Simulation summary

P2 S6 Zr1 (P4_2/m, #84) / HSE06 hybrid DFT / computed direct band gap: 2.83 eV / computed band gap in the presence of spin-orbit coupling: 2.49 eV
Ca3Pt2Sb3 (Cmcm) / r2SCAN meta-GGA / enthalpy of formation: -1.06 eV atom⁻¹
F5 O2 Pb2 V1 (P-1, #2) / r2SCAN meta-GGA / conduction-band effective mass: 6.20 mₑ
Ca4InSnP2 (Amm2) / r2SCAN+rVV10 / colour parameter L*: 70 / CIE 1976 a* coordinate: -1 / yellowness (b*): -4 / C* (CIELAB color): 4
Nb3 Si2 Ti3 (R32, #155) / r2SCAN meta-GGA / total magnetic moment per atom: 0.13 Bohr magnetons per atom
Hg2CdF6 (P42/mnm) / r2SCAN meta-GGA / electron eff. mass (ab plane): 0.42 mₑ / effective electron mass in the c direction: 0.39 mₑ
C16H10N4O4PbS2 (P2/c, #13) / r2SCAN+rVV10 / electron occupation of the 3p subshell per sulfur atom: 3.9 / mean energy of the filled sulfur 3p states measured from the valence band edge: -3.65 eV
Cl6 Sn2 Tl1 (C2/m, #12) / r2SCAN+rVV10 / plasma frequency ω_p: 2.76 eV / rms electron group velocity at E_F: 8.01 ×10⁵ m/s / ρ_0 × λ: 51.4 ×10⁻¹⁶ Ω m² / minimum plasma energy ħω_p: 0.10 eV / maximum Drude plasma frequency: 4.78 eV / resistivity–mean free path product along the best axis: 17.2 ×10⁻¹⁶ Ω m²
Ba1 O8 P2 Sn1 (P-3, #147), Mössbauer signal from 119Sn nuclei / r2SCAN meta-GGA / chemical isomer shift of tin relative to SnO2 or CaSnO3: -0.20 mm/s / Sn quadrupole splitting: 0.28 mm/s / V_zz(Sn): -3.32 ×10²¹ V/m² / η_Q(Sn): 0.00
B2 Ru5 Sc1 V2 (Cmmm, #65) / r2SCAN meta-GGA / plasma frequency ω_p: 2.68 eV / rms electron group velocity at E_F: 2.61 ×10⁵ m/s / ρ_0 × λ: 19.3 ×10⁻¹⁶ Ω m² / minimum plasma energy ħω_p: 1.89 eV / maximum Drude plasma frequency: 3.75 eV / resistivity–mean free path product along the best axis: 10.0 ×10⁻¹⁶ Ω m²
Cu1 Pt1 Sc1 Zr1 (F-43m, #216) / r2SCAN meta-GGA / enthalpy of formation: -0.71 eV atom⁻¹
C22H10F6 (P2_1/c, #14) / r2SCAN+rVV10 shifted to the HSE06 gap / computed offset of the absorption onset above the band gap: 0.00 eV / direct absorption onset at α = 10 μm⁻¹: 3.15 eV / absorption coefficient at 589 nm from direct transitions: 0.00 per μm / maximum theoretical PV efficiency for a 0.5-micrometer-thick absorber (direct absorption only): 2.6 %
C2 Nb4 S1 Zn1 (P-6m2, #187) / r2SCAN meta-GGA / real permittivity ε′ at 633 nm: -3.7 / optical dielectric constant (imaginary part, 633 nm): 16
Ba3 Na1 S6 U1 (R-3c, #167) / r2SCAN+rVV10 / computed direct band gap: 1.50 eV / computed band gap in the presence of spin-orbit coupling: 1.26 eV
Ag2 Ba2 Se2 Te1 (C2/m, #12) / r2SCAN+rVV10 / V_zz(Te): 32.7 ×10²¹ V/m² / η_Q(Te): 0.40 / V_zz(Se): 13.9 ×10²¹ V/m² / η_Q(Se): 0.98
Au1 Cr2 S4 (Fd-3m, #227) / r2SCAN + SOC / spin magnetization μ₀M: 0.47 T
C6H12K2MnN8O16 (P-1, #2) / r2SCAN+U+rVV10 shifted to the HSE06 gap / computed offset of the absorption onset above the band gap: 0.07 eV / direct absorption onset at α = 10 μm⁻¹: 2.99 eV / absorption coefficient at 589 nm from direct transitions: 0.00 per μm / maximum theoretical PV efficiency for a 0.5-micrometer-thick absorber (direct absorption only): 8.5 %
Cs2 Si1 Te4 (C2/m, #12) / HSE06 hybrid DFT / computed energy band gap: 1.98 eV
GdCl4 (C2/m) / r2SCAN+rVV10 / electron occupation of the 5d subshell per gadolinium atom: 1.6 / electron occupation of the 4f subshell per gadolinium atom: 7.1 / mean energy of the filled gadolinium 4f states measured from the valence band edge: -3.94 eV / electron occupation of the 3p subshell per chlorine atom: 5.3 / mean energy of the filled chlorine 3p states measured from the valence band edge: -2.13 eV
Na2CaGe (Pmmn) / r2SCAN meta-GGA / hole eff. mass (b direction): 0.63 mₑ / hole effective mass along [001]: 0.68 mₑ / m*_h,a: 1.3 mₑ
C9H10O4 (P-1) / r2SCAN+rVV10 / electron density-of-states effective mass: 7.0 mₑ / 300 K effective density of conduction-band states N_C: 4.7e+20 per cm³ / E_CB2 − E_CB1: 0.01 eV / effective hole mass: 5.4 mₑ / density of states effective mass of holes: 7.4 mₑ / N_v at 300 K: 5e+20 per cm³
Bi4 P1 Y5 (I4/m, #87) / r2SCAN+rVV10 / plasma frequency ω_p: 2.20 eV / rms electron group velocity at E_F: 6.61 ×10⁵ m/s / ρ_0 × λ: 68.9 ×10⁻¹⁶ Ω m² / minimum plasma energy ħω_p: 2.18 eV / maximum Drude plasma frequency: 2.20 eV / resistivity–mean free path product along the best axis: 67.8 ×10⁻¹⁶ Ω m²
Br6 K1 Np1 Tl2 (P2_1/c, #14) / r2SCAN+U / neptunium site moment: 3.78 Bohr magnetons
C3H6O2 (Pnma) / r2SCAN + SOC / valence-band spin splitting: 0.00 meV / linear spin-splitting coefficient for holes: 0.00 eV Å / conduction-band spin splitting: 0.00 meV / CB spin-splitting coefficient α: 0.00 eV Å